compound & space group & case & functional & volume per atom [Å^3/atom] \\
\hline
Ta$_3$Nb$_3$CN$_2$ & No. 156 & -0.75% isotropic strain within the (0001) plane & DFT-PBEsol & 13.3 \\
Ca$_2$BiNbO$_6$ & No. 38 & - & r2SCAN+rVV10 & 20.6 \\